DFT (PBEsol) run on Ca2Pt3CuAl4 (P-4m2), neutral Ca-on-Pt antisite (4-fold site), 30 atoms/cell (remark: doubtful: it relaxed to a cell whose proportions differ from the given one's by over 8%) finished: density of states within about 0.4 eV of the Fermi level = 0.499 states/eV per atom
r²SCAN+D3(BJ)-ATM run on Y8As4PSe3 (R-3m), neutral Se-on-As antisite (site 2 of 2), 32-atom supercell, referenced to the pure elements finished: formation energy = -0.35 eV
HSEsol+SOC run on MgTaRh2 (P4/mmm), (110) face, 8.6 Å thick (remark: doubtful: it includes the strain energy of another functional's geometry) finished: surface energy = 2.08 J/m²
r2SCAN meta-GGA run on YNiCu, slab cut parallel to the (110) plane, ≈9-Å-thick layer with the outermost Cu substituted by Zn, indices in the ordered crystal's lattice basis finished: density of states within about 0.2 eV of the Fermi level = 0.657 states/eV per atom
DFT (PBEsol) run on Zr2Ge (I4/mcm), (101) surface, 8.3 Å film finished: calculated band gap = 0.00 eV
HISS run on KH2NiPO5 (Pmn21), (100) face, 5.5 Å thick finished: calculated band gap = 5.40 eV
HSE06 hybrid DFT run on Mg2SiO4 (Cmc21), substitutional Sb on the Si site, 1 of 6 replaced finished: calculated widest gap near the Fermi level = 2.695 eV, calculated gap between filled and empty levels = 1.357 eV, net spin moment of the cell = 1 μB, largest spin moment on one atom = 0.155 μB; vs observed: undoped Mg2SiO4 (forsterite, Pnma): optical gap = 7.5 eV (single crystal, onset of absorption, possibly excitonic, band gap may be higher, optical transmission)
MVS run on scheelite-type RbO4I, (001) face, 6.5 Å thick finished: ionization energy = 8.17 eV
TM run on CaY2SnN (P4/mmm), neutral Ca-on-Y antisite, 30-atom supercell, referenced to the pure elements (remark: doubtful: it includes the strain energy of another functional's geometry) finished: formation energy = 0.19 eV
N12 run on antiferroelectric PbZrO3, substitutional Ti on the Zr site, 1 of 8 replaced (remark: doubtful: it includes the strain energy of another functional's geometry) finished: substitution energy = 1.28 eV
DFT (PBEsol) run on Ti12Fe3Co (C2/m) finished: density of states within about 0.4 eV of the Fermi level = 1.098 states/eV per atom, energy of mixing from Ti3Fe and Ti3Co in the Immm structure = 1.885 meV/atom
DFT (PBEsol) run on Tb2PtAl6Si4 (R-3m), substitutional Au on the Pt site, 1 of 4 replaced finished: substitution energy = 1.43 eV
HSE06+D3(BJ) run on Ti2PSe2 (R-3m), sheet, 2 layers finished: calculated band gap = 0.00 eV
rev-vdW-DF2 run on HfPt3Se8 (P-3m1), neutral vacancy on the Pt sublattice (site 2 of 2), 36 atoms/cell finished: density of states within about 0.4 eV of the Fermi level = 0.352 states/eV per atom
M05 run on BeMg2ZnS4 (C2) finished: calculated band gap = 5.66 eV
DFT (PBEsol) run on Cu2SnCl6, sheet finished: electron affinity = 5.22 eV
HSE06 hybrid DFT run on Sr2Ca3LaTe6 (C2/m), Ba substituting for Sr, 1 in 6 finished: density of states within about 0.4 eV of the Fermi level = 0.223 states/eV per atom
DFT-LDA run on LiCd2GaS4 (I-42m), neutral vacancy on the Ga sublattice, 32-atom supercell, referenced to the pure elements (remark: doubtful: it includes the strain energy of another functional's geometry) finished: formation energy = 6.51 eV
HISS run on AgCu2AsS4 (I-42m), neutral S-on-As antisite, 40 atoms/cell (remark: doubtful) finished: calculated widest gap near the Fermi level = 0.891 eV
DFT (PBEsol) run on Fe9CoPt2 (P4/mmm), substitutional Zn on the Fe site (site 1 of 4), 1 of 18 replaced finished: substitution energy = -0.22 eV
TM run on LaTaN2O (Pbcm), (010) face, 5.6 Å thick (remark: doubtful: it includes the strain energy of another functional's geometry) finished: surface energy = 1.50 J/m²
vdW-DF3-opt1 run on Ti4InGeN2 (P-6m2), (11-20) surface, 6.0 Å film finished: density of states within about 0.2 eV of the Fermi level = 0.611 states/eV per atom
HSE06 hybrid DFT run on InMnF3 (C2/m), (100) face, 16.2 Å thick (remark: not the ground state) finished: mean distance to the nearest neighbour = 2.094 Å, distance between the film's outermost nuclei = 14.67 Å, shortest distance between two atoms = 1.981 Å
HSEsol run on IrNiSe4 (C2/m), sheet, 3 layers finished: density of states within about 0.2 eV of the Fermi level = 0.392 states/eV per atom
mBEEF run on Cu2Al (Cmcm), (001) face, 6.4 Å thick (remark: doubtful: it includes the strain energy of another functional's geometry) finished: surface energy = 1.28 J/m²
DFT (PBEsol) run on V2TaNb2C5 (C2/m), neutral vacancy on the C sublattice (next to 2 Nb and 4 V), 30 atoms/cell finished: mean outward shift of the defect site's first shell of neighbours = 0.106 Å, largest shift of a host atom = 0.130 Å
MACE-MPA-0 (machine-learned potential) run on Hf2CrRh (P4/mmm), (110) surface, 4.5 Å film finished: surface energy = 1.74 J/m²
r2SCAN meta-GGA run on 6H-SiC (P63mc), substitutional Cd on the Si site (site 3 of 3), 1 of 24 replaced finished: substitution energy = 5.92 eV
HSE06 hybrid DFT run on Mn3Fe3Ni4 (P4/mmm), (110) surface, 6.9 Å film (remark: doubtful: it includes the strain energy of another functional's geometry) finished: surface energy = 1.15 J/m²
PET-OMat-S (machine-learned potential) run on CsReF8 (P4/nmm), substitutional K on the Cs site, 1 of 4 replaced finished: substitution energy = 0.33 eV
HSE06 hybrid DFT run on Sr2Zr3O8 (C2/m) finished: lattice constant a = 11.85 Å, lattice constant b = 6.561 Å, lattice constant c = 5.481 Å, density = 4.808 g/cm³, mean distance to the nearest neighbour = 2.133 Å, β of the conventional cell = 110.8 °
HSE06 hybrid DFT run on FeCu8 (I4/mmm), (110) face, 10.7 Å thick (remark: not the ground state; doubtful: it includes the strain energy of another functional's geometry) finished: surface energy = 1.30 J/m²